Computed values

| crystal | space group | functional | result |
|---|---|---|---|
| Cs2NbBr5Cl | I4mm | r2SCAN+rVV10 | principal EFG component Vzz at the Cs site -2.00 ×10²¹ V/m²; asymmetry parameter of the electric field gradient at Cs 0.62; unsigned quadrupole coupling constant (QCC) of Cs 0.166 MHz; highest Cs NQR frequency 0.034 MHz; principal EFG component Vzz at the Nb site 10.1 ×10²¹ V/m²; asymmetry parameter of the electric field gradient at Nb 0.00 |
| TeSe2 | R-3m | r2SCAN+rVV10 | me* (DOS) 0.093 m₀; effective conduction band density of states (300 K) 7.1e+17 per cm³; CB1–CB2 separation 0.79 eV; hole effective mass mh* 0.55 m₀; mdh* 1.2 m₀; valence-band effective DOS at 300 K 3.4e+19 per cm³ |
| Hf2Zr6Pd3Ag | P4/mmm | r2SCAN meta-GGA | DOS at the Fermi level (SOC included) 0.58 per eV per atom |
| Y3Si2O6Cl5 | C2/m | r2SCAN meta-GGA | Si–O nearest-neighbor distance 1.61 angstrom; Y–O nearest-neighbor distance 2.21 angstrom; Y–Cl nearest-neighbor distance 2.65 angstrom |